Q: What does ωB97X-D3(BJ) give for the pre-reaction complex of the gas-phase ligand exchange YCl3 + SiH(CH3)3 → YHCl2 + SiCl(CH3)3 (total electron spin 0)?
A: The Y–Cl distance (bond broken in the reaction) is 2.46 Å, the Mayer bond order (MBO) of the Y–Cl bond cleaved during the reaction is 0.98, the Si–H distance (bond broken in the reaction) is 1.51 Å, the Mayer bond order (MBO) of the Si–H bond cleaved during the reaction is 0.79, the r(Y–H) for the bond made in the reaction is 2.33 Å and the yttrium-hydrogen bond order from Mayer analysis for the bond that the reaction forms is 0.16.